Computed values

r2SCAN+rVV10 run on tetragonal La2RuSe (No. 99) finished: nearest-neighbour bond length d(La–Ru) = 2.34 Å, nearest-neighbour bond length d(La–Se) = 2.99 Å
DFT-r2SCAN run on orthorhombic GeNa2P2 (No. 72) finished: nearest-neighbour bond length d(Ge–P) = 2.34 Å, nearest-neighbour bond length d(Na–P) = 2.86 Å
DFT-r2SCAN run on Ti4Nb3Pd (Pmmm) finished: nearest-neighbour bond length d(Ti–Pd) = 2.73 Å, nearest-neighbour bond length d(Ti–Nb) = 2.79 Å
DFT-r2SCAN run on tetragonal Ga5PdSc (No. 123) finished: nearest-neighbour bond length d(Pd–Ga) = 2.55 Å, first-neighbor distance r(Ga–Ga) = 2.81 Å, nearest-neighbour bond length d(Sc–Ga) = 2.86 Å
DFT-r2SCAN run on rhombohedral GaZn6 (No. 148) finished: first-neighbor distance r(Zn–Zn) = 2.51 Å, nearest-neighbour bond length d(Zn–Ga) = 2.78 Å
DFT-r2SCAN run on cubic CaGeSrZn (No. 216) finished: nearest-neighbour bond length d(Ca–Zn) = 3.24 Å, nearest-neighbour bond length d(Sr–Ge) = 3.24 Å, nearest-neighbour bond length d(Sr–Zn) = 3.24 Å
r2SCAN+U run on tetragonal CoO4Zn2 (No. 91) finished: nearest-neighbour bond length d(Co–O) = 1.87 Å, nearest-neighbour bond length d(Zn–O) = 1.96 Å
r2SCAN+U+rVV10 run on triclinic Br8CsFe2Tl (No. 2) finished: nearest-neighbour bond length d(Fe–Br) = 2.34 Å, nearest-neighbour bond length d(Tl–Br) = 3.27 Å, nearest-neighbour bond length d(Cs–Br) = 3.55 Å
r2SCAN+U+rVV10 run on tetragonal AgI4MnTl (No. 82) finished: nearest-neighbour bond length d(Mn–I) = 2.77 Å, nearest-neighbour bond length d(Ag–I) = 2.82 Å, nearest-neighbour bond length d(Tl–I) = 3.47 Å
DFT-r2SCAN run on monoclinic Co5RbS8 (No. 12) finished: nearest-neighbour bond length d(Co–S) = 2.19 Å, nearest-neighbour bond length d(Rb–S) = 3.25 Å
r2SCAN+rVV10 run on Cs2Pd2Au (R-3m) finished: nearest-neighbour bond length d(Pd–Au) = 2.70 Å, nearest-neighbour bond length d(Cs–Pd) = 3.05 Å
r2SCAN+rVV10 run on tetragonal AgSbSeTe (No. 123) finished: nearest-neighbour bond length d(Ag–Te) = 2.90 Å, nearest-neighbour bond length d(Sb–Se) = 2.90 Å